r2SCAN+rVV10 with HSE06 band edges gives a rhombohedral Pt<sub>3</sub>Te<sub>4</sub>(0001) contact to monoclinic HfO<sub>2</sub>(10-1) (remark: this method failed a lab check: a barrier's change between two metals on one substrate) a barrier height Φ<sub>Bn</sub> of 3.20 eV and a barrier height Φ<sub>Bp</sub> of 2.46 eV.